Computed values

r2SCAN+U predicts that FeInGaAlO₆ (P3m1) has a largest atom-resolved magnetic moment of 3.74 μ_B, a volume magnetization μ_0M of 0.00 T and an E(lowest non-FM order) − E(FM) of -262 meV per magnetic atom.
DFT-r2SCAN predicts that GdIn₂O₄ (P2₁/m) (remark: the magnetic order is undecided) has a largest atom-resolved magnetic moment of 6.86 μ_B, a volume magnetization μ_0M of 0.00 T, a Fermi-level spin polarization magnitude of 0.00 % and an E(lowest non-FM order) − E(FM) of -4 meV per magnetic atom.
r2SCAN+U+rVV10 gives FeZrF7 (P21/c) a largest atom-resolved magnetic moment of 4.09 μ_B, a volume magnetization μ_0M of 0.00 T and an E(lowest non-FM order) − E(FM) of -2 meV per magnetic atom.
r2SCAN+U predicts that CsMgSc₇Cr₈F₄₈ (R3m) (remark: the magnetic order is undecided) has a largest atom-resolved magnetic moment of 2.39 μ_B, a volume magnetization μ_0M of 0.00 T and an E(lowest non-FM order) − E(FM) of -1 meV per magnetic atom.
DFT-r2SCAN gives TiTaCr (P3m1) (remark: the magnetic order is undecided) a largest atom-resolved magnetic moment of 0.80 μ_B, a volume magnetization μ_0M of 0.10 T, a Fermi-level spin polarization magnitude of 5 % and an E(lowest non-FM order) − E(FM) of 0.0 meV per magnetic atom.
DFT-r2SCAN gives YCo₂NiZn₂ (Cmmm) a largest atom-resolved magnetic moment of 1.65 μ_B, a volume magnetization μ_0M of 0.00 T, a Fermi-level spin polarization magnitude of 0.00 % and an E(lowest non-FM order) − E(FM) of -13 meV per magnetic atom.
r2SCAN+U+rVV10 predicts that Cu3Si4O10(OH)2 (P-1) (remark: the magnetic order is undecided) has a largest atom-resolved magnetic moment of 0.75 μ_B, a volume magnetization μ_0M of 0.05 T and an E(lowest non-FM order) − E(FM) of -3 meV per magnetic atom.
DFT-r2SCAN predicts that Co₃Ni₄Cu (R3̄m) (remark: the magnetic order is undecided) has a largest atom-resolved magnetic moment of 1.97 μ_B, a volume magnetization μ_0M of 1.11 T, a Fermi-level spin polarization magnitude of 68 % and an E(lowest non-FM order) − E(FM) of 1 meV per magnetic atom.
r2SCAN+rVV10 gives Cr₂RuS₅ (Cm) a largest atom-resolved magnetic moment of 2.69 μ_B, a volume magnetization μ_0M of 0.13 T and an E(lowest non-FM order) − E(FM) of -66 meV per magnetic atom.
r2SCAN+rVV10 gives RuWO₆ (P2) a largest atom-resolved magnetic moment of 1.00 μ_B, a volume magnetization μ_0M of 0.00 T and a Fermi-level spin polarization magnitude of 0.00 %.
DFT-r2SCAN predicts that Hf₂Co₂Al (P4/mbm) has a largest atom-resolved magnetic moment of 1.21 μ_B, a volume magnetization μ_0M of 0.00 T, a Fermi-level spin polarization magnitude of 0.00 % and an E(lowest non-FM order) − E(FM) of -30 meV per magnetic atom.
r2SCAN+U predicts that CuMgV2O6 (Pna21) (remark: the magnetic order is undecided) has a largest atom-resolved magnetic moment of 0.82 μ_B, a volume magnetization μ_0M of 0.11 T and an E(lowest non-FM order) − E(FM) of 0.0 meV per magnetic atom.
DFT-r2SCAN predicts that Ca₄O₃ (Pmm2) (remark: the magnetic order is undecided) has a largest atom-resolved magnetic moment of 0.16 μ_B, a volume magnetization μ_0M of 0.03 T and a Fermi-level spin polarization magnitude of 12 %.
r2SCAN+U gives Li₇Mn₂₀O₄₀ (Cm) (remark: the magnetic order is undecided) a largest atom-resolved magnetic moment of 3.34 μ_B, a volume magnetization μ_0M of 0.18 T and an E(lowest non-FM order) − E(FM) of -4 meV per magnetic atom.
r2SCAN+rVV10 predicts that Cs4VS4 (P42/nmc) (remark: the magnetic order is undecided) has a largest atom-resolved magnetic moment of 0.88 μ_B, a volume magnetization μ_0M of 0.04 T and an E(lowest non-FM order) − E(FM) of 0.0 meV per magnetic atom.
r2SCAN+U predicts that SrBiCdFeO₆ (Pc) has a largest atom-resolved magnetic moment of 3.95 μ_B, a volume magnetization μ_0M of 0.00 T and an E(lowest non-FM order) − E(FM) of -56 meV per magnetic atom.